GGA-PBEsol run on fluorite O2Th, under uniaxial strain of -2.25% in the [111] direction, other dimensions fixed finished: energy relative to the unstrained structure = 7.779 meV per atom, longitudinal stress in uniaxial tension (+) or compression (−) = -7.528 GPa
PET-MAD-S 1.6 (machine-learned potential) run on ordered Si0.5Ge0.25Sn0.25 in R3m, +2.4% equibiaxial strain in (0001), other strain components zero finished: energy relative to the unstrained structure = 13.35 meV per atom, ⟨σ∥⟩ (tension positive) = 3.493 GPa
CHGNet 0.3.0 (machine-learned potential) run on AlF5Mn in Immm, ε_biax = +1.6% in the (100) plane finished: energy relative to the unstrained structure = 3.297 meV per atom, ⟨σ∥⟩ (tension positive) = 2.493 GPa
r2SCAN+D3(BJ) run on gamma′-GaSe in R-3m, -4.5% biaxial strain in the (0001) plane, other dimensions held finished: energy relative to the unstrained structure = 45.35 meV per atom, ⟨σ∥⟩ (tension positive) = -7.129 GPa